First-principles data

Compound	Space group	Case	Method	Remark	Result
ZrBeMgSiN₄	Pc	-	DFT (r2SCAN)	-	bulk modulus K 160 GPa
GaVTi₂	Cmcm	-	DFT (r2SCAN)	-	E_form -0.35 eV per atom
Ga₂CuCo₃Ti₂	Pn3̄m	-	DFT (PBEsol)	-	mass per unit volume 8.11 g/cm³; E_hull (compound itself excluded from the hull) 25 meV atom⁻¹; density of states at the Fermi energy 0.47 per eV per atom
palladium(II) disulfate	Cmcm	-	vdW-DF-cx	-	average volume per atom 14.0 Å^3/atom
CuSrLiO₂	Cm	no spin	DFT (r2SCAN)	-	mass per unit volume 4.27 g/cm³; cohesive energy per atom 4.48 eV per atom
WBe₃N₄	P6₃mc	-	AFQMC on cohesion (with the RPA's size correction)	-	AFQMC cohesive energy 5.79 eV per atom; correlation fraction of the cohesive energy (E_coh^corr/E_coh) 42 %
HfAs	Fm-3m	no spin	r2SCAN+rVV10	-	E_form -1.08 eV per atom
CuPd₅V₃	Imm2	-	DFT (r2SCAN)	-	mass per unit volume 9.78 g/cm³; E_hull (compound itself excluded from the hull) -2 meV atom⁻¹; cohesive energy per atom 4.54 eV per atom; density of states at the Fermi energy 0.69 per eV per atom
Al₄C₇	R3̄m	no spin	r2SCAN+rVV10	-	mass per unit volume 2.47 g/cm³; cohesive energy per atom 6.09 eV per atom
Si2Bi2Se	P-3	-	r2SCAN+rVV10	-	magnetic moment 0.00 μB per atom
WO2	P63/mmc	-	AFQMC on cohesion (against r2SCAN+rVV10)	-	AFQMC correction to E_coh -0.07 eV per atom
Ni₃Co₃Mo	P4mm	-	DFT (r2SCAN)	-	E_form 0.01 eV per atom
ZrMnO₄	I4₁md	-	hybrid DFT (HSE06)	-	computed lowest direct bandgap 2.55 eV
SnK₂Te₃	Cmce	-	DFT (r2SCAN)	-	mass per unit volume 4.32 g/cm³; E_hull (compound itself excluded from the hull) -7 meV atom⁻¹; cohesive energy per atom 2.80 eV per atom
MoNbO₂	P2₁	-	DFT (r2SCAN)	-	average volume per atom 12.7 Å^3/atom
AlB₃N₄	P4̄3m	-	DFT (r2SCAN)	-	mass per unit volume 3.44 g/cm³; E_hull (compound itself excluded from the hull) 357 meV atom⁻¹; cohesive energy per atom 6.25 eV per atom
LaGa3O3	Pc	-	DFT (r2SCAN)	-	average volume per atom 14.1 Å^3/atom
Fe₉Si	R3̄m	-	DFT (r2SCAN)	-	computed bandgap 0.00 eV
V3Se5	C2/c	-	r2SCAN+rVV10	-	E_form -0.95 eV per atom
Sn₃Mn₅Zr₂	Pmm2	-	DFT (r2SCAN)	the magnetic order is undecided	site magnetic moment (max.) 4.01 μB; magnetization 0.21 T; absolute value of the spin polarization at EF 8 %; energy by which FM order is favored over the best competing order -60 meV per magnetic atom
InMn₂AgTe₄(110)	I4̄2m	-	r2SCAN+rVV10	-	surface formation energy 0.45 J m⁻²
V₆O₁₁	P1̄	-	r2SCAN+U	-	site magnetic moment (max.) 1.40 μB; magnetization 0.54 T; energy by which FM order is favored over the best competing order 5 meV per magnetic atom
Mo₂ZrO₅	P1	-	DFT (r2SCAN)	-	average volume per atom 11.9 Å^3/atom
FeW₂B₂	Immm	-	DFT (r2SCAN)	the magnetic order is undecided	magnetic moment 0.00 μB per atom